At the G0W0@ωB97X-D3(BJ)//ωB97X-D3(BJ) level, gaseous ZnEt(NHtBu) (name: (tert-butylamido)(ethyl)zinc) shows a binding energy of occupied level 1 counted down from the HOMO, degenerate levels counted once of 8.0 eV.

At the transition-state theory on PBEsol with r2SCAN+rVV10's prefactor level, a single F adatom on monolayer MoTe2 (remark: the same calculation in r2SCAN+rVV10 missed its lab check on barriers; only a scale, as the barrier is under 3 kT) shows a Γ_hop per path in the easiest direction at 400 °C of 6.8e+11 s⁻¹.

According to ωB97M-V/SMD//B3LYP-D4, the splitting of the silicon–nitrogen bond of SiF2-NH in the SiF2NH(SiH2NH) ring, a molecular model of silicon nitride, on reaction with HF2⁻ in water (1 M etchant, 3 more waters treated explicitly, associative channel) (remark: this method missed its lab check; rough, as its top isn't a saddle; ωB97M-V's Si-N barriers are far below those from measured etch rates) has an effective activation Gibbs energy at 25 °C (maximum rise above the lowest preceding minimum, reactants included) of 26.5 kJ mol⁻¹ and a log10 of the per-bond transition state theory rate in s⁻¹ at 25 °C in 1 M etchant of 8.2.

According to HSE06 on r2SCAN+rVV10 geometries, (Ga, V):ZrO2, antipolar orthorhombic Pbca, Ga/(all cations) = 9.38%, V/(all cations) = 9.38% (fully relaxed Zr26Ga3V3O64 supercell, one special quasi-random structure) (remark: not checked against measurements; the polar phase is strongly distorted) has a highest occupied level relative to that of the polar Pca2_1 phase, aligned at the anions of 0.13 eV and a CBM position referenced to the CBM of the polar Pca21 phase, using anion alignment of 0.00 eV.

At the rev-vdW-DF2 level, the reaction Hf(HN(CH3)2)(N(CH3)2)(NH2)(Cp)* → Hf(N(CH3)2)(NH2)(Cp)* + HN(CH3)2* on Hf/N-terminated HfN(100) (remark: this method missed its lab check; the barrier may be far too high, as the path may not begin at the reactant's lowest pose; no saddle, as the path falls straight to the products) shows a proposed-path barrier height above the adsorbed initial state of 0.45 eV.

At the DFT-r2SCAN level, an O atom (bonded to 3 Ga and 1 Zn; to 2 Ga and 1 Zn without the defect; 2.95 Å from the defect) at interstitial H (charge -1; as a hydroxyl; nearest metals Ga at 2.5 Å, Ga at 2.5 Å, Ga at 2.5 Å, Zn at 2.6 Å and Ga at 3.2 Å) in non-crystalline Ga-Zn oxide of metal composition Ga:Zn = 5:1 (remark: such values missed their lab check; a learned potential made the glass; metals trap two of the electrons) shows a nuclear quadrupole coupling constant C_Q of ¹⁷O of -2.75 MHz and an EFG asymmetry parameter η of 0.84.

According to r2SCAN on PBEsol geometries, random substitution of aluminum by tin in Al [Fm-3m, No. 225] (concentration of 12.0 per 100 host sites) has an approx. Al share of PDOS(EF) of 69 % and an approx. Sn share of PDOS(EF) of 31 %.

At the r2SCAN with semicore states level, an O atom (bonded to 3 In at 2.01 to 2.19 Å) in amorphous 10:1:1 indium-gallium-zinc oxide (no defects, quench #6) (remark: such values missed their lab check; a learned potential made the glass) shows a nuclear quadrupole coupling constant C_Q of ¹⁷O of -3.57 MHz.

At the LAK on r2SCAN geometries level, Nb-doped rutile GeO2 (P42/mnm) with 6.25% of the Ge sites substituted (2.2×10²¹ cm⁻³) (neutral dopants on a regular lattice, r2SCAN cell of the dopant-free crystal, SOC off) (remark: not checked against measurements) shows an average majority-spin Nb d-level energy in the conduction band above the valence-band edge of 4.25 eV, an E_min(Nb d, majority spin, CB) − E_VBM of 3.96 eV, a top of the Nb d level in the majority-spin channel of the conduction band above the valence band maximum of 4.52 eV, an occupation of the majority-spin Nb d level in the conduction band of 0.0 % and a niobium share of the majority-spin Nb d band in the conduction band of 75 %.

At the r2SCAN on HSE06 geometries level, Co_{Si} in zinc-blende SiGe [F-43m, No. 216] (an ordered alloy, charge -1, spin 1, about Cs symmetry, nucleus: Ge with 1 Co at 2.36 Å and 3 Si at 2.39 to 2.40 Å, 2.36 Å from the atom with the most spin) (remark: the isotropic part lacks core polarization) shows an a_iso(⁷³Ge) of -15.8 MHz and an anisotropic ⁷³Ge hyperfine coupling constant b (A∥ = a + 2b) of -1.39 MHz.

At the PBEsol ΔSCF on HSE06 geometries level, an O atom (bonded to 3 Si at 1.79 to 1.80 Å; 4.9 Å from the defect's centre; 4.7 Å into the amorphous SiO2 from the interface) at an O vacancy (charge +2; 2.0 Å into the amorphous SiO2 from the interface) in a stack of monoclinic HfO2(001) film on an amorphous SiO2 substrate (remark: atoms' shifts narrowly missed their lab check; one small model of the interface; atoms move off their sites; includes this model's interface dipole) shows an O 1s BE shift vs. the mean BE inside defect-free m-HfO2 of 4.40 eV, an initial-state part of the O 1s XPS chemical shift, measured from the mean line position within the monoclinic HfO2 with the defect absent of 3.20 eV and a final-state relaxation contribution to the O 1s BE shift relative to the average for atoms inside pristine monoclinic HfO2 of 1.20 eV.

At the DFT-r2SCAN level, SiC [P6_3mc, No. 186] (polytype 6H, tensile axis [2-1-10], other σij = 0) shows a lateral strain in the [0001] direction at 1% elongation of -0.1 %, a lateral strain in the [0001] direction at 2.5% elongation of -0.2 %, a lateral strain in the [0001] direction at 5% elongation of -0.4 %, a lateral strain in the [0001] direction at 7.5% elongation of -0.6 %, a lateral strain in the [0001] direction at 10% elongation of -0.8 % and a lateral strain in the [0001] direction at 12.5% elongation of -1.0 %.

According to r2SCAN on HSE06 geometries, Ru_{Ti} in tetragonal TiSrO3 (charge 0, spin 1, about C1 symmetry, nucleus: O with 1 Ti at 1.89 Å, 1 Ru at 2.00 Å and 3 Sr at 2.68 to 2.78 Å, 2.0 Å from the atom with the most spin) (remark: some of the distortion may be the host's own; in a test radical the isotropic part was over 25% off the all-electron value) has a ¹⁷O Fermi contact term of -1.64 MHz and an anisotropic ¹⁷O hyperfine coupling constant b (A∥ = a + 2b) of -2.79 MHz.

At the G0W0@ωB97X-D3(BJ)//ωB97X-D3(BJ) level, gaseous SnEt2Cl2 (name: dichlorodiethyltin) shows a binding energy of occupied level 1 counted down from the HOMO, degenerate levels counted once of 10.2 eV.

At the optB88-vdW on rev-vdW-DF2 geometries level, an ordered monolayer of the carboxylic acid C13H23F3O2 (R-COOH → RCOO* + ½ H2, R = 12,12,12-trifluorododecyl) on bare Co(0001) (3.81 molecules per nm², 1 per cell) (remark: not checked against measurements) shows a grafting energy per molecule from the vapour onto the ungrafted surface (favourable when negative) of -2.45 eV.

According to rev-vdW-DF2, the band of the O-H stretch of OH bonded to Hf (one mode per cell) at the reacting site after the step O-Hf(OMe)3* + H2O → O-Hf(OH)(OMe)2* + MeOH (earlier: Hf(OMe)4 monomer binds at O-H and loses OMe as MeOH) on (101)-oriented alpha-cristobalite SiO2 with 4.9 Q3 Si-OH surface sites per nm² (1.6 nm² per periodic cell) (remark: such values missed their lab check in r2SCAN+rVV10; the product may have lower forms) has a harmonic vibrational wavenumber ν̃ of 3693 1/cm.

According to r2SCAN ΔSCF on r2SCAN+rVV10 geometries, a surface F atom (bonded to Al; 0.1 Å below the adsorbate-free surface's top heavy atom; F-Al 1.67 Å) beside intact adsorbed HCl on AlN(0001) with 0.75 F per top-layer Al atom (coverage = 1.00/nm2) (remark: its lab check passed, but had no case like this; the slab has an unscreened polarization field; the slab's own field lowers the top's lines by roughly 0.55 eV against the substrate's; at best metastable, as a reacted form is lower; a bond of the surface opens) has a F 1s binding energy (referenced to the vacuum level of the adsorbate-free surface, calibrated to one measured line) of 690.40 eV.

At the PBE0-D3(BJ)//ωB97X-D3(BJ) level, the gas-phase oxidative addition Pt(CH3)2(cod) + Cl2 → Pt(CH3)2(cod)Cl2 (cod: 1,5-cyclooctadiene) (remark: the same calculation in ωB97M-V missed its lab check on activation energies) shows an activation enthalpy ΔH‡ at 298 K for the singlet pathway from isolated reactants of 87.7 kJ mol⁻¹.

At the DFT-r2SCAN level, an O atom (bonded to 1 Ga and 2 Zn; 3.35 Å from the defect) at interstitial H (charge -1; as H on metal; nearest metals Zn at 1.6 Å, Zn at 2.0 Å, Zn at 3.2 Å, Ga at 3.2 Å and Zn at 3.5 Å) in non-crystalline Ga-Zn oxide of metal composition Ga:Zn = 1:1 (remark: not checked against measurements; a learned potential made the glass; usually not the lowest form at this charge; without the cell's charged background, about 0.2 eV higher per unit of positive charge; with the core hole its sign may differ) shows an initial-state O 1s core-level shift (CLS) from the mean O binding energy in the defect-free film of -0.37 eV and an O 1s binding energy shift in the initial-state approximation, relative to the same atom without the defect of -0.01 eV.

At the r2SCAN-D4/SMD//B3LYP-D4 level, aq. ClO⁻ oxidation of GeH(SiH3)(OH)-SiH3 (Ge-Si bond, cluster model for SiGe) (microsolvated by 3 additional H2O, c(etchant) = 1 mol/L, oxidation in multiple steps) (remark: this method missed its lab check) shows a reactant-complex free energy at 25 °C, referenced to the free reactants of 16.2 kJ mol⁻¹, a first transition-state free energy referenced to the reactants at infinite separation (silicon–oxygen bond formation, 25 °C) of 35.6 kJ mol⁻¹, a G(intermediate) − G(separated reactants) with the bond still intact at 25 °C of 21.4 kJ mol⁻¹, a Gibbs energy of the second transition state relative to the separated reactants (Ge-O forms, Ge-Si breaks and O-Cl breaks, 25 °C) of 14.7 kJ/mol and a Gibbs free energy change from the separated reactants to the product complex at 25 °C of -401.5 kJ mol⁻¹.

According to DFT-r2SCAN, Mn_{i} in Al2MgO4 spinel has a Q_Bader(Mn), q = +4 of 1.97 e, a Q_Bader(Mn), q = +3 of 1.77 e, a Q_Bader(Mn), q = +2 of 1.42 e, a Q_Bader(Mn), q = +1 of 0.78 e and a Q_Bader(Mn), q = 0 of 0.06 e.

At the DFT-HSE06 level, a missing silicon atom with 3 added H near the interface of amorphous SiO2 on amorphous InGaZnO4 (depth in a-SiO2 = 1.8 Å, relative to interface 1) (remark: one site in one model) shows a total spin magnetic moment (q = +3) of 2 Bohr magnetons and a Hirshfeld spin moment of the O atom carrying the most spin, charge state +3 of 0.99 Bohr magnetons.

At the DFT-PBEsol level, the band of the antisymmetric Si-N stretch of NH2 bonded to two Si (one mode per cell) at the reacting site before the step N-MoF5* + NH3 → N-MoF4(NH2)* + HF (earlier: MoF6 binds at N-H and loses F as HF; one surface proton had also moved) on NH2/NH-terminated β-Si3N4(0001) (6.0 NH2 nm⁻², 6.0 NH nm⁻²) (1.5 nm² per periodic cell) (remark: not checked against measurements; less sure, as it couples to atoms that were held) shows an infrared intensity I⊥ (per cell, field perpendicular to the surface plane) of 1.7 km/mol.

According to DFT-r2SCAN, Ti migration by the interstitial mechanism in Nb2N [P-31m] (remark: not checked against measurements) has a migration energy in the (001) plane of 0.72 eV, a barrier to long-range 3D migration of 0.73 eV and a transition-state solution energy of Ti, highest saddle, vs. elemental bulk Ti of 6.62 eV.